DFT results

## YOI [C2/m]
r2SCAN+D4 results
mean electron mass: 1.57 m_e